When orthorhombic Sc3As2Se (No. 71) is calculated with DFT-r2SCAN, the density is 4.92 g/cm³, the energy above competing phases is -3 meV/atom, the cohesive energy is 5.12 eV/atom and the states at Fermi level is 0.30 per eV per atom.
When the (10-11) surface of hexagonal Zr5Sb3Se (No. 193) is calculated with DFT-r2SCAN, the work function is 3.78 eV.
We ran r²SCAN+rVV10 on the (31-1) surface of Zn2Sn2SbP3 (C2) (remark: may be polar) and found that its surface energy is 0.86 J/m².
When tetragonal Ag2CdSiS4 (No. 121) is calculated with r²SCANh, the energy of formation is -0.60 eV per atom.
We ran r²SCAN+rVV10 on Ca2CdAs2 (Cmc21) and found that its shear modulus is 30 GPa and its Young's modulus is 75 GPa.
When the (01-15) surface of rhombohedral ordered MgFeZr0.5Ti0.5P3O12 (No. 146) is calculated with r²SCAN+U, the surface energy is 0.83 J/m².
When ZnAlSbS (R3m) is calculated with r²SCAN+rVV10, the bulk modulus is 60 GPa.
When orthorhombic MgV2O5 (No. 63) is calculated with r²SCAN+U+rVV10, the largest atomic moment is 0.70 μB, the magnetisation is 0.00 T and the lead of parallel spins over the best other order is -3 meV per magnetic atom.